Compound; Space group; Functional; Maximum principal-axis Born charge Z* for Zr [e]
pyrochlore gadolinium zirconate; -; derived from Berry phases for the Born charges (r2SCAN); 6.03
Gd2ZrO5; C2/c; derived from Berry phases for the Born charges (r2SCAN); 6.20